DFT results

Zn2GaAl2 in C2/m / r2SCAN / maximum ρλ over the transport axes 8.47 ×10⁻¹⁶ Ω m²